DFT results

compound; symmetry; system; theory; density of states within about 0.2 eV of the Fermi level [states/eV per atom]
CoLa₄Te₂; I4/mmm; -; r²SCAN+rVV10; 0.725
La5In3; I4/mcm; (100) surface, 12.7 Å film; HSE; 0.849